Formula & Space group & Case & Theory & Remark & Result \\
\hline
Hf2Si2PCl & P4mm & - & PBE & without LO-TO splitting & highest optical phonon frequency at Γ 322 cm^-1 \\
ZrLi & Pm-3m & on the lattice of ZrRu & PBEsol & - & compression modulus 77 GPa \\
ordered ZnSe0.75Te0.25 & P3m1 & - & PBEsol & - & V/N 23.7 Å³ per atom \\
PtPbSTe & R3m & - & r2SCAN & - & V/N 24.5 Å³ per atom \\
Pb3C2Ge & P3m1 & under 3 GPa & PBEsol & - & cell parameter a 3.636 Å; lattice constant c 21.94 Å; calculated density 9.492 g cm⁻³; average nearest-neighbour interatomic distance 2.399 Å; shortest Pb–neighbor distance in the first coordination shell 2.242 Å; maximum distance from Pb to its first-shell neighbors 2.973 Å \\
rhenium molybdenum oxide (ReMoO6) & P4mm & - & PET-OMat-S (machine-learned potential) & - & single-crystal elastic constant C44 62.20 GPa; Poisson's ratio from the Hill-averaged bulk and shear moduli 0.271; vL (polycrystal) 6.991 km s⁻¹; shear sound speed (polycrystalline) 3.917 km s⁻¹; ΘD (elastic) 540.8 K \\
ZrTaSiGe & Pmm2 & at 4 GPa & MS2 & - & density of electronic states g(E) within roughly 0.2 eV on either side of the Fermi level 0.413 states/eV per atom \\
Hg3SSeTe & P3m1 & - & PBE & without LO-TO splitting & highest optical phonon frequency at Γ 221 cm^-1 \\
VTaCSi & R3m & - & PBE & - & V/N 12.9 Å³ per atom \\
AgLiCl2 & R-3m & +0.5% uniaxial strain along [0001] & MACE-MPA-0+D3(BJ) (machine-learned potential) & - & strain energy 0.058 meV/atom; uniaxial stress (+ tensile, − compressive) 0.199 GPa \\
Ti2WSi2Ge4 & C2 & uniaxial strain ∥ [010]: +2.4% & r2SCAN & - & density of electronic states g(E) within roughly 0.2 eV on either side of the Fermi level 0.288 states/eV per atom; strain energy 6.943 meV/atom; uniaxial stress (+ tensile, − compressive) 6.110 GPa \\
MnZn2O3 & Cm & on the lattice of CoZn2O3 & LDA & - & largest on-site spin moment 4.192 μB \\
Mo2S3Te & Imm2 & at 6 GPa & vdW-DF-cx & doubtful: the gap is so narrow that the bands may be inverted & electron effective mass m* 0.55 m_0 \\
La2GaBO6 & Fm-3m & - & PBE & doubtful: it includes the strain energy of another functional's geometry & E_f -2.43 eV atom⁻¹ \\
strontium titanium lead oxide (Sr2TiPbO6) & P4/mmm & under 2.5 GPa & PET-OMAD-S (machine-learned potential) & - & V/N 13.2 Å³ per atom \\
tantalum vanadium oxide (Ta3VO10) & Pm & under biaxial strain of -1% in the (001) plane & PBE0 & - & calculated minimum direct band gap 3.732 eV \\